First-principles data

We ran RPBE ΔSCF on r2SCAN+rVV10 geometries on a surface Mo atom (bonded to 10 Mo, and to O, W and Cl of the adsorbate; level with the adsorbate-free surface's top heavy atom; one of 2 alike) beside intact adsorbed WOCl4 on clean Mo(110) surface (coverage 0.89 per nm²) (remark: its lab check passed, but had no case like this; partly dissociated, with a bond stretched by over 18%; at best metastable, as a reacted form is lower) and found that its core-level Mo 3d5/2 binding energy (from the Fermi level, calibrated to one measured line) is 227.84 eV and its core-level Mo 3d5/2 binding-energy shift (relative to the substrate's own line) is -0.06 eV.